formula & space group & functional & density of states at the Fermi energy [per eV per atom] \\
\hline
GaInPd2 & No. 194 & r2SCAN meta-GGA & 0.25 \\
CaGa8 & No. 139 & r2SCAN meta-GGA & 0.35 \\